Within r²SCAN+rVV10, a 5-layer stack of BN in Ab Ca Ab Ca Ab stacking (atomic planes listed from the bottom, A/B/C for anions and a/b/c for cations) (remark: not checked against measurements) is found to have a valence band maximum at the K point with respect to the top-surface vacuum level of -6.014 eV, a fraction of the VBM state localized on layer 1 from the bottom of 0.00 %, a fraction of the VBM state localized on layer 2 from the bottom of 50 %, a fraction of the VBM state localized on layer 3 from the bottom of 0.00 %, a fraction of the VBM state localized on layer 4 from the bottom of 50 % and a fraction of the VBM state localized on layer 5 from the bottom of 0.00 %.